C2SiZr (space group R3m, no. 160) / WC (remark: doubtful: it includes the strain energy of another functional's geometry) / formation energy 0.01 eV/atom